First-principles data

r2SCAN meta-GGA gives a Zn atom (neighbours O at 1.93, 1.95, 2.11 and 2.16 Å; nearest metal Ga at 2.98 Å; 3.5 Å from the defect) at an O vacancy (charge +2; the missing O was bonded to 1 In and 2 Ga; nearest metals Ga at 2.0 Å, In at 2.1 Å, In at 2.8 Å, Ga at 3.0 Å and Ga at 3.1 Å) in amorphous InGaZnO4 quenched at 270 K/ps (remark: not checked against measurements; a learned potential made the glass; without the cell's charged background, about 0.2 eV higher per unit of positive charge; with the core hole its sign may differ) an initial-state Zn 1s binding-energy shift (relative to its element's mean in the defect-free film) of 1.01 eV and an initial-state Zn 1s binding-energy shift (relative to the same atom without the defect) of 0.44 eV.

r2SCAN+rVV10 predicts that a 3-atom Sn cluster on bare β-Si3N4(0001) (unreacted with the surface) (remark: this method missed its lab check; the program warned about an electronic state; the surface is metastable, as it has a lower form) has an energy of the heaped or upright form less the flat-lying form of 2.89 eV.

rev-vdW-DF2 predicts that an ordered monolayer of the thiol C4H10S (R-SH → RS* + ½ H2, R = butyl) on bare Mo2N(001) in its β phase (5.54 molecules/nm², 1 per cell) (remark: r2SCAN+rVV10's magnetism here may be an artefact) has a number of gauche bonds in the tails of 0 per cell, a mean number of bonds to the surface of 3 per molecule and a mean bond length from the molecule's S to the surface's Mo of 2.62 Å.

ωB97M-V/SMD//B3LYP-D4 with no outer waters gives the neutral complex [Pb(HPO4)(H2O)4] in water (roughly square pyramidal, singlet, ligand bound by 1 phosphoryl O, protonated at phosphoryl O; ligand, in any protonation state: phosphate) a Wiberg bond order from Pb to the ligand's phosphoryl O of 0.42, a lowest Wiberg bond order from Pb to water of 0.15 and a highest Wiberg bond order from Pb to water of 0.23.

r2SCAN+rVV10 gives a surface Ti atom (bonded to 6 O; 1.6 Å below the adsorbate-free surface's top heavy atom) beside reacted MeSO3H (split into CH3O3S (on Ti) and H (on O)) on OH-terminated anatase TiO2(001) (4.7 terminal OH nm⁻²) (adsorption density 0.78 nm⁻²) (remark: the real surface's full reconstruction is left out; other products may be lower) a shortest bond length Ti-O of 1.71 Å and a longest bond length Ti-O of 2.49 Å.

r2SCAN-D4//PBE0-D3(BJ) predicts that the gas-phase reaction TiEt4 + H2S → TiEt3(SH) + C2H6 (remark: not checked against measurements; the barrier from the reactants' complex may be much higher) has an activation enthalpy at 298 K (one step, from separated reactants) of 11.4 kJ/mol.

r2SCAN+rVV10 predicts that the H2Se/monoclinic HfO2(-111) adsorption system, bare surface (adsorbed without dissociation, 0.76/nm²) (remark: at best metastable, as a reacted form is lower in r2SCAN+rVV10) has a net Bader charge on the adsorbate of 0.05 e and a vacuum level shift on adsorption of -0.28 eV.

DD-r2SCAN gives Ti on the La site (Ti(La)) in A-La2O3 (total magnetic moment 1 μB for q = 0 and 0 μB for q = -1, metastable configuration at q = 0) (remark: the spin is unsure; a lower electronic state was found; one vibration describes it poorly; such barriers missed their lab check, and real ones can be far lower) a classical capture barrier from the configuration-coordinate curves (electron capture at charge 0) of 0.13 eV and a Marcus capture barrier (electron capture at charge 0) of 0.04 eV.

transition-state theory on r2SCAN+rVV10 predicts that the reaction Zn-O + H2 → Zn-H + H-O of one molecule with one Zn-O bond in amorphous Zn2SiO4 (at one 1.94 Å bond picked as typical, with the attacked Zn bonded to 4 O, and the leaving O to 1 Si and 2 Zn at angles of 101° and 134° to the bond) (remark: not checked against measurements; a learned potential made the glass; other bonds change too; may be several orders of magnitude too high; the search is unsure in glasses with a metal; reducing the cations instead may be far more favourable; no tunnelling or back reaction) has a log10 of the rate constant in s⁻¹ (once the molecule is beside the bond, 25 °C) of -9.5 and a log10 of the rate per bond in s⁻¹ (in equilibrium with the gas at 1 bar, 25 °C) of -23.8.

r2SCAN meta-GGA predicts that an O atom (neighbours Zn at 2.06 Å (which has 4 O), In at 2.14 Å (6 O), In at 2.28 Å (6 O), In at 2.28 Å (6 O); 2.49 Å from the defect) at interstitial H (charge -1; as H on metal; nearest metals Zn at 1.7 Å, In at 1.9 Å, In at 2.7 Å, In at 3.1 Å and In at 3.2 Å) in indium zinc oxide (amorphous, 2 In per 1 Zn) (remark: not checked against measurements; a learned potential made the glass; usually not the lowest form at this charge; without the cell's charged background, about 0.2 eV higher per unit of positive charge; with the core hole its sign may differ) has an initial-state O 1s binding-energy shift (relative to its element's mean in the defect-free film) of -0.51 eV and an initial-state O 1s binding-energy shift (relative to the same atom without the defect) of -0.38 eV.

r2SCAN on HSE06 geometries gives a defect pair of Hf on the Al site and a N-site vacancy (Hf(Al)–V(N)) in 2H-AlN (charge 0, spin 1, about Cs symmetry, nucleus: N with 4 Al at 1.90 to 1.93 Å and 1 Hf at 2.90 Å, 2.9 Å from the atom with the most spin) a quadrupole coupling eQVzz/h of ¹⁴N of 0.61 MHz and a net spin on the atom (in its Voronoi cell) of 0.063 electrons.

r2SCAN + harmonic transition-state theory predicts that interstitial Cl diffusion in hexagonal MoP (space group P-6m2) (kick-out path with Cl replacing lattice P, fastest axis [001], HCl and H2 partial pressures of 1 bar each, dilute limit, compound formation neglected) (remark: not checked against measurements; the small cell strains the saddle, raising its energy; one saddle of the network is mostly a move of host atoms, with an assumed prefactor; reaching this path from the most stable site may cost more) has a log10 of the permeability in atoms/(m s) (100 °C) of -118.6, a log10 of the permeability in atoms/(m s) (400 °C) of -58.0 and a log10 of the permeability in atoms/(m s) (800 °C) of -29.8.

LC-ωPBE-D3(BJ)/SMD//B3LYP-D4 gives the aqueous cleavage of the Ge-Ge bond of Ge(GeH3)(OH)2-GeH3 (a cluster model of germanium) by water (no further explicit waters, etchant at 1 mol/L, direct path with no adduct) (remark: this method missed its lab check) a Gibbs energy of the reactant complex relative to the separated reactants (25 °C) of 10.4 kJ/mol, a Gibbs energy of the transition state relative to the separated reactants (Ge-O forms, Ge-Ge breaks and H transfer, 25 °C) of 182.5 kJ/mol and a Gibbs energy of the product complex relative to the separated reactants (25 °C) of 3.7 kJ/mol.

transition-state theory on HSE06-D3(BJ)//r2SCAN+rVV10 predicts that the reaction O-AlMe(OiPr)* + H2O → O-Al(OH)(OiPr)* + CH4 (co-reactant's ligand exchange; following O-H* + AlMe2(OiPr) → O-AlMe(OiPr)* + CH4; the grafted Al is bonded to two O of the surface) on hydroxylated m-ZrO2(-111) with 4.5 bridging OH per nm² (1.33 nm² supercell) (remark: r2SCAN+rVV10 missed its lab check on barriers; a higher saddle may lie on the way; the barrier may be largely the molecule's release from another site) has a log10 of the rate of crossing the barrier in s⁻¹ (from the gas at 1 Torr, per free site, 300 °C) of -0.3, a log10 of the rate of crossing the barrier in s⁻¹ (from the gas at 1 Torr, per free site, 400 °C) of -0.1, a log10 of the rate constant of crossing the barrier in s⁻¹ (from the adsorbed state, 100 °C) of -5.7, a log10 of the rate constant of crossing the barrier in s⁻¹ (from the adsorbed state, 200 °C) of -1.9, a log10 of the rate constant of crossing the barrier in s⁻¹ (from the adsorbed state, 300 °C) of 0.6 and a log10 of the rate constant of crossing the barrier in s⁻¹ (from the adsorbed state, 400 °C) of 2.4.

BEEF-vdW on rescaled rev-vdW-DF2 geometries gives N diffusion into the Al-terminated Al3Ti(110) surface (starting at the energetically preferred surface site and ending at the preferred site in the first 2.15 Å below the surface, 1.4 N atoms/nm²) (remark: not checked against measurements) an overall barrier (without zero-point energy) of 1.15 eV.

r2SCAN meta-GGA predicts that interstitial Br in RhSi (space group Pnma) (most stable site, Br takes a site of Si and pushes that atom out, Br next to 6 Rh and 4 Si, host Si displaced off the lattice sites) has a vibrational energy ħω of Br in the fixed host (lowest of three modes) of 20 meV, a vibrational energy ħω of Br in the fixed host (middle of three modes) of 23 meV and a vibrational energy ħω of Br in the fixed host (highest of three modes) of 24 meV.